DFT results

hydroxylated (101) surface of α-cristobalite SiO2, 4.9 OH nm⁻², all single silanols, reaction O-Ni(acac)* + H2O → O-Ni(OH)* + Hacac (co-reactant's ligand exchange; following O-H* + Ni(acac)2 → O-Ni(acac)* + Hacac; the grafted Ni is bonded to one O and one OH of the surface), lateral cell area of 1.63 nm²; r²SCAN+rVV10 (remark: this method missed its lab check on barriers; the saddle may be that of another motion); activation barrier (from the adsorbed state): 1.81 eV; transition-state energy (relative to the separated reactants): 0.89 eV; reverse barrier (from the adsorbed products): 0.37 eV; overall barrier (largest rise from any state to a later one, desorption included): 2.48 eV